Computed values

Task: estimate the PBEsol result for Zr randomly substituted for Cu in cubic Cu (Fm-3m) (2.9 per 100 lattice sites).
Answer: typical distance from Zr to the nearest Zr 3.99 Å, typical distance from Zr to the nearest Cu 2.60 Å and typical distance from Cu to the nearest Cu 2.48 Å